DFT results

O vacancy in the vicinity of the a-Al$_2$O$_3$/a-HfO$_2$ interface, 5.2 Å into the amorphous HfO2 from interface 2, at a site bonded to 4 Hf by r2SCAN (remark: one site in one model; a metastable level in HSE06; a lower structure may be missing; the same calculation in HSE06 missed its lab check) -> (+2/+1) charge transition level above the VBM of amorphous HfO$_2$ 3.10 eV
oxygen vacancy with 2 incorporated hydrogen atoms near the interface of amorphous HfO$_2$ on amorphous SiO$_2$, 0.3 Å into the amorphous HfO2 from interface 1 by TASK (remark: one site in one model; one charge is only metastable; the glass itself may hold the carrier; the passivant doesn't stay bonded at the defect; the same calculation in HSE06 missed its lab check) -> (+3/+2) charge transition level above the VBM of amorphous HfO$_2$ -0.62 eV